Calculated properties

Formula	Symmetry	Theory	Result
tetrataenite (NiFe)	-	r²SCAN	unscreened plasma frequency 7.41 eV; vF,rms 6.20 ×10⁵ m/s; interconnect figure of merit ρλ 6.51 ×10⁻¹⁶ Ω m²; plasma frequency along the direction where it is lowest 7.18 eV; plasma frequency along the direction where it is highest 7.52 eV; ρ0λ along the best axis 6.12 ×10⁻¹⁶ Ω m²
Sn2Au2PtGe2	C2/m, monoclinic	r²SCAN	unscreened plasma frequency 5.83 eV; vF,rms 9.07 ×10⁵ m/s; interconnect figure of merit ρλ 14.0 ×10⁻¹⁶ Ω m²; plasma frequency along the direction where it is lowest 4.69 eV; plasma frequency along the direction where it is highest 7.04 eV; ρ0λ along the best axis 10.4 ×10⁻¹⁶ Ω m²
Sc3MgO	Cmcm	r²SCAN	unscreened plasma frequency 2.49 eV; vF,rms 2.61 ×10⁵ m/s; interconnect figure of merit ρλ 22.5 ×10⁻¹⁶ Ω m²; plasma frequency along the direction where it is lowest 1.37 eV; plasma frequency along the direction where it is highest 3.55 eV; ρ0λ along the best axis 12.0 ×10⁻¹⁶ Ω m²
GaRh4MgSc2	P4/mmm, tetragonal	r²SCAN	unscreened plasma frequency 4.47 eV; vF,rms 6.16 ×10⁵ m/s; interconnect figure of merit ρλ 16.0 ×10⁻¹⁶ Ω m²; plasma frequency along the direction where it is lowest 4.47 eV; plasma frequency along the direction where it is highest 4.48 eV; ρ0λ along the best axis 16.0 ×10⁻¹⁶ Ω m²
Ba2Pt3AuSi4	P-4m2	r²SCAN	unscreened plasma frequency 4.29 eV; vF,rms 5.45 ×10⁵ m/s; interconnect figure of merit ρλ 15.3 ×10⁻¹⁶ Ω m²; plasma frequency along the direction where it is lowest 2.52 eV; plasma frequency along the direction where it is highest 4.94 eV; ρ0λ along the best axis 11.4 ×10⁻¹⁶ Ω m²
Ca2AgGa2	P4/mbm	r²SCAN	unscreened plasma frequency 3.57 eV; vF,rms 5.18 ×10⁵ m/s; interconnect figure of merit ρλ 21.6 ×10⁻¹⁶ Ω m²; plasma frequency along the direction where it is lowest 3.56 eV; plasma frequency along the direction where it is highest 3.60 eV; ρ0λ along the best axis 18.5 ×10⁻¹⁶ Ω m²
Ni4ScCa	F-43m, cubic	r²SCAN	unscreened plasma frequency 3.75 eV; vF,rms 2.75 ×10⁵ m/s; interconnect figure of merit ρλ 10.3 ×10⁻¹⁶ Ω m²
In3Mg3Ba	Pmmn, orthorhombic	r²SCAN	unscreened plasma frequency 3.04 eV; vF,rms 5.29 ×10⁵ m/s; interconnect figure of merit ρλ 30.4 ×10⁻¹⁶ Ω m²; plasma frequency along the direction where it is lowest 2.28 eV; plasma frequency along the direction where it is highest 3.77 eV; ρ0λ along the best axis 20.9 ×10⁻¹⁶ Ω m²
Nb4Ta2C3P3	C2/c, monoclinic	r²SCAN	unscreened plasma frequency 4.70 eV; vF,rms 6.06 ×10⁵ m/s; interconnect figure of merit ρλ 14.1 ×10⁻¹⁶ Ω m²; plasma frequency along the direction where it is lowest 4.61 eV; plasma frequency along the direction where it is highest 4.79 eV; ρ0λ along the best axis 14.0 ×10⁻¹⁶ Ω m²
HfPSe	P4/nmm, tetragonal	r²SCAN+rVV10	unscreened plasma frequency 4.82 eV; vF,rms 8.37 ×10⁵ m/s; interconnect figure of merit ρλ 19.1 ×10⁻¹⁶ Ω m²; plasma frequency along the direction where it is lowest 1.48 eV; plasma frequency along the direction where it is highest 5.81 eV; ρ0λ along the best axis 13.2 ×10⁻¹⁶ Ω m²
NbHf2Ca3N6	C2/m, monoclinic	r²SCAN	unscreened plasma frequency 3.54 eV; vF,rms 6.04 ×10⁵ m/s; interconnect figure of merit ρλ 24.1 ×10⁻¹⁶ Ω m²; plasma frequency along the direction where it is lowest 3.40 eV; plasma frequency along the direction where it is highest 3.72 eV; ρ0λ along the best axis 21.8 ×10⁻¹⁶ Ω m²
Ir2Zr	I41/amd, tetragonal	r²SCAN	unscreened plasma frequency 4.87 eV; vF,rms 5.37 ×10⁵ m/s; interconnect figure of merit ρλ 11.5 ×10⁻¹⁶ Ω m²; plasma frequency along the direction where it is lowest 2.79 eV; plasma frequency along the direction where it is highest 5.63 eV; ρ0λ along the best axis 8.59 ×10⁻¹⁶ Ω m²
Ru5CrHf6	Immm, orthorhombic	r²SCAN	unscreened plasma frequency 3.37 eV; vF,rms 4.50 ×10⁵ m/s; interconnect figure of merit ρλ 23.3 ×10⁻¹⁶ Ω m²; plasma frequency along the direction where it is lowest 3.23 eV; plasma frequency along the direction where it is highest 3.49 eV; ρ0λ along the best axis 21.4 ×10⁻¹⁶ Ω m²
RuMg2Y2	I4/mmm, tetragonal	r²SCAN	unscreened plasma frequency 4.50 eV; vF,rms 6.32 ×10⁵ m/s; interconnect figure of merit ρλ 16.1 ×10⁻¹⁶ Ω m²; plasma frequency along the direction where it is lowest 4.15 eV; plasma frequency along the direction where it is highest 5.12 eV; ρ0λ along the best axis 11.5 ×10⁻¹⁶ Ω m²
Sc2ZrP	Cmcm	r²SCAN	unscreened plasma frequency 1.79 eV; vF,rms 2.12 ×10⁵ m/s; interconnect figure of merit ρλ 36.0 ×10⁻¹⁶ Ω m²; plasma frequency along the direction where it is lowest 0.96 eV; plasma frequency along the direction where it is highest 2.62 eV; ρ0λ along the best axis 17.7 ×10⁻¹⁶ Ω m²
IrCo4	I4/m, tetragonal	r²SCAN	unscreened plasma frequency 6.03 eV; vF,rms 4.85 ×10⁵ m/s; interconnect figure of merit ρλ 7.52 ×10⁻¹⁶ Ω m²; plasma frequency along the direction where it is lowest 5.93 eV; plasma frequency along the direction where it is highest 6.22 eV; ρ0λ along the best axis 6.68 ×10⁻¹⁶ Ω m²